DFT results

With DFT (PBE), we obtain for RuNiAgAl (F-43m, #216) an electronic DOS in a window of about ±0.2 eV centered on the Fermi energy of 1.089 states/eV per atom, an average Fermi velocity of 2.556 10⁵ m/s, a shear modulus (VRH average) of 40.38 GPa, a Hill Young's modulus EH of 112.0 GPa, a single-crystal elastic constant C11 of 185.5 GPa and a single-crystal elastic constant C12 of 155.8 GPa. Calculations on RuCo5Ni (Cm, #8) (uniaxially strained by -2.4% along [010]) with DFT (PBE) yield a mean atomic volume of 11 Å3/atom. With SevenNet-0 (machine-learned potential), we obtain for BaSrSnTiO6 (Pmmm) (+1.5% uniaxial strain along [001]) a mean atomic volume of 14 Å3/atom. With DFT (PBEsol), we obtain for ScGaO3 (C2/m, #12) (shear strain of +2.25% between the [001] and [010] directions) an electron effective mass of 0.43 m₀.